First-principles data

Formula & Space group & Functional & Excess enthalpy over a mechanical mixture of R3m InGaAsBi and R3m InGaAsSb [meV/atom] \\
\hline
In$_2$Ga$_2$As$_2$BiSb & Pm, monoclinic & r²SCAN+D3(BJ)-ATM & 1.950 \\